Simulation summary

According to r2SCAN, Cr6PdPtN2 in Fm-3m (remark: doubtful: the cell and its end members may not have kept one structure) has an excess enthalpy over a mechanical mixture of Pm-3m Cr3PtN and Pm-3m Cr3PdN of -0.568 meV/atom.